Calculated properties

compound & case & theory & remark & thermochemical threshold E$_{th}$(0 K) [eV] \\
\hline
gas-phase ion-pair formation e⁻ + Si(NH2)(OMe) → Si(OMe)⁺ + NH2⁻ + e⁻ & - & ωB97M-V//ωB97X-D3(BJ) & not checked against measurements & 9.87 \\
gas-phase ion-pair formation e⁻ + InCl3(py) → InCl3⁻ + pyridine⁺ + e⁻ & py: pyridine & PBE0-D3(BJ)//ωB97X-D3(BJ) & not checked against measurements & 7.89 \\
gas-phase ion-pair formation e⁻ + VMe → V⁺ + CH3⁻ + e⁻ & - & PBE0-D3(BJ)//ωB97X-D3(BJ) & not checked against measurements & 9.07 \\
reaction NiOCl(g) + e⁻ → NiCl⁻(g) + O(g) & - & ωB97M-V//ωB97X-D3(BJ) & not checked against measurements; unsure, as CCSD(T) disagrees; a ground state's spin is unsure & 1.89 \\
the gas-phase dissociative ionization e⁻ + SiH2ClI → SiHClI⁺ + H + 2 e⁻ & - & CCSD(T)//ωB97X-D3(BJ) & not checked against measurements & 11.33 \\
BF$_2$ + F⁺ + 2e⁻ channel in the electron ionization of gas-phase BF$_3$ & - & B2GP-PLYP-D3(BJ)//ωB97X-D3(BJ) & not checked against measurements & 24.61 \\
gas-phase dissociative ionization e⁻ + Ru(allyl)Br → RuBr + allyl⁺ + 2 e⁻ & - & CCSD(T)//ωB97X-D3(BJ) & not checked against measurements & 11.35 \\
gas-phase dissociative electron attachment e⁻ + WCp2H → WCp2 + H⁻ & - & r2SCAN-D4//ωB97X-D3(BJ) & not checked against measurements & 2.35 \\
dissociative (e,2e) reaction of gas-phase SnHI$_2$ leading to atomic H and rearranged SnI$_2$⁺ & - & CCSD(T)//ωB97X-D3(BJ) & not checked against measurements & 9.95 \\
gas-phase dissociative ionization e⁻ + AlMe(OMe) → AlMe + OCH3⁺ (rearranged) + 2 e⁻ & - & PBE0-D3(BJ)//ωB97X-D3(BJ) & not checked against measurements & 10.68 \\
gas-phase ion-pair formation e⁻ + PPhCl2 → PPhCl⁺ + Cl⁻ + e⁻ & - & B2GP-PLYP-D3(BJ)//ωB97X-D3(BJ) & not checked against measurements & 7.12 \\
gas-phase ion-pair formation e⁻ + GeH2(OMe) → GeH(OMe)⁺ + H⁻ + e⁻ & - & PBE0-D3(BJ)//ωB97X-D3(BJ) & not checked against measurements & 9.86 \\